At the r2SCAN+rVV10 level, HfCl4 adsorbed on clean W(110) surface (1.13 nm² supercell) shows a molecular adsorption energy (negative if bound) of -3.09 eV.
At the optB88-vdW//r2SCAN+rVV10 level, bis(ethylcyclopentadienyl)ruthenium adsorbed on a full inhibitor layer of (tert-butyl)(dimethylamino)dimethylsilane (bound by SiMe2(tBu)(NMe2) + H* → SiC6H15* + C2H7N; 0.7 per nm²) on methylated amorphous SiO2 (a model of SiOCH), with 2.8 Si-CH3 and 1.4 OH per nm² (1.45 nm² cell) (remark: not checked against measurements; one patch of a glass that a learned potential made; the slab may have a lower form) shows a molecular adsorption energy (negative if bound) of -1.09 eV.
At the rev-vdW-DF2//r2SCAN+rVV10 level, RuO4 adsorbed on amorphous Si₃N₄ with 4.3 × 10¹⁴ F/cm² and 4.3 × 10¹⁴ NH/cm² (1.16 nm² supercell) (remark: not checked against measurements; one patch of a glass that a learned potential made; the slab has a lower form) shows a molecular adsorption energy (negative if bound) of -0.47 eV.
According to rev-vdW-DF2//r2SCAN+rVV10, (cyclopentadienyl)trimethoxohafnium adsorbed on amorphous HfO₂ film surface with an areal OH density of 6.7/nm² (1.19 nm² supercell) (remark: not checked against measurements; one patch of a glass that a learned potential made) has a molecular adsorption energy (negative if bound) of -2.28 eV.
According to r2SCAN+rVV10, (tert-butylimido)tris(dimethylamido)tantalum adsorbed on a full inhibitor layer of (dimethylamino)trimethylsilane (bound by SiMe3(NMe2) → SiC5H14N* + ½ H2; 1.9 per nm²), less one molecule per cell, on clean Ru(0001) surface (1.57 nm² supercell) (remark: not checked against measurements) has a molecular adsorption energy (negative if bound) of -2.40 eV.
At the rev-vdW-DF2//r2SCAN+rVV10 level, isopropoxodimethylaluminium adsorbed on a full inhibitor layer of acetic acid (bound by AcOH → C2H3O2* + ½ H2; 6.7 per nm²) on bare Cu(111) (1.48 nm² cell) (remark: not checked against measurements; the inhibitors move aside, over an unknown barrier) shows a molecular adsorption energy (negative if bound) of -0.42 eV.
At the optB88-vdW//r2SCAN+rVV10 level, MoO2Cl2 adsorbed on a full inhibitor layer of trichloro(propyl)silane (bound by Si(nPr)Cl3 + H* → SiC3H7Cl2* + HCl; 2.7 per nm²) on amorphous Al₂O₃ film surface with an areal OH density of 7.2/nm² (1.11 nm² supercell) (remark: not checked against measurements; one patch of a glass that a learned potential made; the slab has a lower form) shows a molecular adsorption energy (negative if bound) of -0.86 eV.
According to optB88-vdW//r2SCAN+rVV10, tricarbonyl(1,3-cyclohexadiene)ruthenium adsorbed on TiN(111) with a full monolayer of O at the next-layer N lattice sites and 1/3 ML H bonded to O (0.93 nm² supercell) (remark: not checked against measurements) has a molecular adsorption energy (negative if bound) of -0.96 eV.
According to r2SCAN+rVV10, HfCl4 adsorbed on bare CoSi₂(111) with the surface stacking sequence Si/Co/Si (1.10 nm² supercell) (remark: not checked against measurements) has a molecular adsorption energy (negative if bound) of -1.15 eV.
According to r2SCAN+rVV10, MoCl5 adsorbed on a full inhibitor layer of aniline (bound by aniline → C6H6N* + ½ H2; 2.6 per nm²) on bare Mo(110) (1.54 nm² cell) (remark: not checked against measurements; the adsorbed precursor is ionized, so this holds only at about one per cell) has a molecular adsorption energy (negative if bound) of -2.32 eV.
According to rev-vdW-DF2//r2SCAN+rVV10, bis(ethylcyclopentadienyl)ruthenium adsorbed on amorphous WO₃ with an OH density of 4.1 nm⁻², as a model of native W oxide (1.46 nm² supercell) (remark: not checked against measurements; one patch of a glass that a learned potential made) has a molecular adsorption energy (negative if bound) of -0.97 eV.
According to r2SCAN+rVV10, TiCl4 adsorbed on a full inhibitor layer of aniline (bound by aniline + OH* → C6H6N* + H2O; 2.7 per nm²) on amorphous TiO₂ film surface with an areal OH density of 4.1/nm² (1.46 nm² supercell) (remark: not checked against measurements; one patch of a glass that a learned potential made) has a molecular adsorption energy (negative if bound) of -1.87 eV.